Computed values

GeAsS in Pnna, Cl on S's site
functional: r2SCAN+rVV10 with HSE06 band edges
remark: further charges may be stable
emission FWHM at room temperature for hole capture in charge state -1: 0.33 eV